First-principles data

r²SCAN ΔSCF on r²SCAN+rVV10 geometries predicts that an I atom (bonded to Hf, and to Si of the surface) of intact adsorbed HfI4 on pristine NiSi(010) in the Pnma setting with b as the smallest lattice parameter (coverage 0.89 per nm²) (remark: not checked against measurements; the thin slab distorts; the surface is metastable, as it has a lower form; partly dissociated, with a bond stretched by over 18%; at best metastable, as a reacted form is lower) has a BE(I 3d5/2) + Φ(adsorbate-free surface) − BE(I 3d5/2, I bonded to Hf in HfI4 gas) of -2.12 eV, an I 3d5/2 BE shift, initial-state part (adsorbate-free surface WF added, reference: I bonded to Hf in gas-phase HfI4) of 0.28 eV and an I 3d5/2 BE shift due to final-state effects, referenced to I bound to Hf in HfI4 vapor (WF of the adsorbate-free surface added to the BE) of -2.40 eV.

PBEsol ΔSCF on r²SCAN+rVV10 geometries predicts that an I atom (in H2ISi; bonded to Si, and to In of the surface) of reacted SiH2I2 (split into H2ISi (on In and P) and I (on In)) on bare InP(110) (coverage 0.68 per nm²) (remark: not checked against measurements; other products may be lower) has an I 3d5/2 core-electron binding energy shift (ΔCEBE) relative to I bound to Si in an isolated SiH2I2 molecule of -1.21 eV.

r²SCAN ΔSCF on r²SCAN+rVV10 geometries gives an I atom (bonded to Ti) of intact adsorbed TiI4 on bare CoSi2(111), ending in a Si-Co-Si trilayer (coverage 0.91 per nm²) (remark: not checked against measurements; partly dissociated, with a bond stretched by over 18%; at best metastable, as a reacted form is lower) a core-level I 3d5/2 binding-energy shift (relative to I bonded to Ti in gaseous titanium tetraiodide, after adding the adsorbate-free surface's work function) of -1.82 eV, an initial-state part of the I 3d5/2 shift (relative to I bonded to Ti in gaseous titanium tetraiodide, after adding the adsorbate-free surface's work function) of 0.00 eV and a final-state (screening) part of the I 3d5/2 shift (relative to I bonded to Ti in gaseous titanium tetraiodide, after adding the adsorbate-free surface's work function) of -1.82 eV.

HSE06 ΔSCF on r²SCAN+rVV10 geometries predicts that an I atom (bonded to Si, and to Si of the surface) of intact adsorbed SiH2I2 on pristine Si0.5Ge0.5(100) with buckled dimers in a p(2×2) arrangement (coverage 0.82 per nm²) (remark: not checked against measurements; one random arrangement of the alloy; at best metastable, as a reacted form is lower) has an I 3d5/2 core-electron binding energy shift (ΔCEBE) relative to I bound to Si in an isolated SiH2I2 molecule of -0.77 eV.

r²SCAN ΔSCF on r²SCAN+rVV10 geometries predicts that an I atom (bonded to Hf of the surface; accepting an H bond from O) of reacted SiI4 (split into I3Si (on O) and I (on Hf)) on a-HfO2 (6.7 OH/nm²) (coverage 0.84 per nm²) (remark: not checked against measurements; one small patch, and a learned potential made the glass; other products may be lower) has an I 3d5/2 core-electron binding energy shift (ΔCEBE) relative to I bound to Si in an isolated SiI4 molecule of -3.65 eV, a ΔBE_initial(I 3d5/2) vs. I bonded to Si in SiI4(g) of -2.51 eV and an I 3d5/2 BE shift due to final-state effects, referenced to I bound to Si in SiI4 vapor of -1.14 eV.

RPBE ΔSCF on r²SCAN+rVV10 geometries predicts that an I atom (bonded to 3 Cu of the surface; one of 3 alike) of reacted SbI3 (split into Sb (on Cu) and 3 × I (on Cu)) on bare (111)-oriented copper surface (coverage 1.14 per nm²) (remark: not checked against measurements; other products may be lower) has a BE(I 3d5/2) + Φ(adsorbate-free surface) − BE(I 3d5/2, I bonded to Sb in SbI3 gas) of -2.02 eV.

RPBE ΔSCF on r²SCAN+rVV10 geometries gives an I atom (bonded to Ti, and to 3 Ir of the surface) of intact adsorbed TiI4 on bare (111)-oriented iridium surface (coverage 0.98 per nm²) (remark: not checked against measurements; partly dissociated, with a bond stretched by over 18%; at best metastable, as a reacted form is lower) a core-level I 3d5/2 binding-energy shift (relative to I bonded to Ti in gaseous titanium tetraiodide, after adding the adsorbate-free surface's work function) of -0.83 eV.

HSE06 ΔSCF on r²SCAN+rVV10 geometries predicts that an I atom (bonded to Hf) of intact adsorbed HfI4 on bare (-111) surface of monoclinic ZrO2 (coverage 0.75 per nm²) (remark: not checked against measurements) has an I 3d5/2 core-electron binding energy shift (ΔCEBE) relative to I bound to Hf in an isolated HfI4 molecule of -2.41 eV.